Simulation summary

formula, symmetry, system, method, *NH3 adsorption energy ΔE from r2SCAN [eV]
ferroelectric LiO3Ta, #161, (11-20)-oriented surface, DFT (r2SCAN), -1.49